Within PBE0-D3(BJ)//ωB97X-D3(BJ), the gas-phase dissociative electron attachment e⁻ + SiEt(OMe)3 → Si(OMe)3 + C2H5⁻ (remark: not checked against measurements) is found to have an Eth (thermochemical, 0 K) of 4.17 eV.